At the r²SCAN level, La(SeO4)F (C2/m) shows an effective electron mass in the b direction of 0.92 m0, a conduction-band effective mass along the [10−1] axis of 3.7 m0 and a me* at 19° from [101] of 4.6 m0. According to r2SCAN+rVV10, C2H7O8PSr (P2_1/c, monoclinic) has a ΔHf of -1.5 eV per atom. According to r²SCAN, MnScGe (P-62m, hexagonal) has a PDOS(EF) of scandium 3d orbitals per eV per atom of Sc of 0.82, a PDOS(EF) of manganese 3d orbitals per eV per atom of Mn of 0.73, a PDOS(EF) of germanium 4s orbitals per eV per atom of Ge of 0.009 and a PDOS(EF) of germanium 4p orbitals per eV per atom of Ge of 0.11. According to r²SCAN, MnZrAs (Pnma, orthorhombic) has a ΔHf of -0.9 eV per atom. At the r²SCAN level, Au2MgBa (Pnma, orthorhombic) shows an unscreened Drude plasma energy of 3.30 eV, a minimum unscreened plasma energy over polarizations of 3.18 eV, a lowest plasmon energy ħω_pl of 7.94 eV, a plasmonic FOM (−Re ε/Im ε) at 633 nm of 0.75, a solar absorptance of an opaque sample of 38 % and a visible transmittance T_vis at a film thickness of 10 nm of 41 %. At the r²SCAN level, Sr3PdIn2 (Pnma) shows a mean Sr Bader volume of 23.9 Å^3, a mean Pd Bader volume of 33.2 Å^3 and a mean In Bader volume of 49.4 Å^3. According to r²SCAN, Sc8C3OS3 (R-3m) has an interband ε2 at 0.5 eV of 38, an interband ε2 at 0.75 eV of 22, an interband ε2 at 1 eV of 8.3, an interband ε2 at 1.25 eV of 6.0, an interband ε2 at 1.5 eV of 3.6 and an interband ε2 at 2 eV of 5.5. According to r²SCAN, FeBON (P4/nmm, tetragonal) has a volume-normalized absorption cross section of a small nanosphere in water (400–700 nm) of 12 μm²/μm³ and a volume-normalized absorption cross section of a small nanosphere in water (700–1350 nm) of 3.7 μm²/μm³.